{"compound": "Cs4K3NaF8", "space_group": "R-3m", "method": "r2SCAN", "Na quadrupolar coupling magnitude [MHz]": 1.22, "maximum sodium nuclear quadrupole resonance (NQR) frequency [MHz]": 0.608}